First-principles data

hybrid DFT (HSE06) gives Ba on Hf's site next to Ba on Hf's site in monoclinic HfO2 (P21/c) (charge -1, spin 1/2, about C1 symmetry, nucleus: Hf with 8 O at 2.12 to 2.32 Å, 2.32 Å from the atom with the most spin) (remark: this charge is never the stable one) a Voronoi atomic spin population ρ of -0.011 electrons, an atomic p spin population ρp (PAW sphere) of -0.001 electrons and a d-orbital spin population in the atom's PAW sphere of -0.010 electrons. PBEsol on HSE06 geometries predicts that a C–C defect pair (CSi–CSi) in zinc-blende silicon carbide (3C polytype, charge +1, spin 1/2, about Cs symmetry, nucleus: Si with 4 C at 1.87 to 1.90 Å, 1.9 Å from the atom with the most spin, mean of 2 alike) has a Voronoi atomic spin population ρ of 0.012 electrons.